Computed values

PBEsol gives a single Co adatom on Ru(0001) under 1.5% of biaxial tension (remark: not checked against measurements) a ΔE_hop, easy direction of 0.352 eV. r2SCAN+rVV10 gives a single copper adatom on Mo(110) whose surface layer is a quarter Co (remark: not checked against measurements; the added element's arrangement is assumed) a ΔE_hop, easy direction of 0.454 eV and a surface exchange barrier of 1.364 eV. r2SCAN+rVV10 gives a single Ir adatom on Co(10-10) (remark: this method missed its lab check on barriers; the saddle is unconfirmed) a ΔE_hop, easy direction of 0.145 eV. RPBE gives a single Mo adatom on Cu(111) with Ga in a quarter of its top layer (remark: not checked against measurements; the added element's arrangement is assumed) a ΔE_hop, easy direction of 0.087 eV. r2SCAN+rVV10 predicts that a single tungsten adatom on Ta(110) whose surface layer is a quarter Si (remark: not checked against measurements; a lower route may have been missed; the adatom is metastable, as it's lower once it enters or rearranges the surface; the added element's arrangement is assumed) has a ΔE_hop, easy direction of 1.926 eV. PBEsol predicts that an adsorbed Cu monomer on a pseudomorphic Nb double layer on W(110) (remark: not checked against measurements; the added element's arrangement is assumed) has a ΔE_hop, easy direction of 0.274 eV. PBEsol gives Ru/Rh(111) (single adatom) (remark: the same calculation in r2SCAN+rVV10 missed its lab check on barriers; functionals disagree on its spin) a ΔE_hop, easy direction of 0.228 eV. PBEsol predicts that a single Ru adatom on Au(111) (remark: the same calculation in r2SCAN+rVV10 missed its lab check on barriers) has a ΔE_hop, easy direction of 0.099 eV. HSE06//r2SCAN+rVV10 predicts that a single Al adatom on Si(111), with one Cl on each top Si atom (remark: the same calculation in r2SCAN+rVV10 missed its lab check on barriers; the program warned about an electronic state; may depend on the cell and k-mesh) has a ΔE_hop, easy direction of 0.143 eV. r2SCAN+rVV10 gives Mo/Fe(110) (single adatom) (remark: this method missed its lab check on barriers; functionals disagree on its spin) a ΔE_hop, easy direction of 0.238 eV. r2SCAN+rVV10 predicts that O/Pd(111) (single adatom) (remark: this method missed its lab check on barriers; the slab's magnetism may be an artefact) has a ΔE_hop, easy direction of 0.543 eV. PBEsol gives Ru/InAs(110) (single adatom, bare surface) (remark: the same calculation in r2SCAN+rVV10 missed its lab check on barriers; the adatom is metastable, as it's lower once it enters or rearranges the surface; it may sink or react before it hops; assumes that the spin changes freely along the path; functionals disagree on its spin) a ΔE_hop, easy direction of 1.200 eV.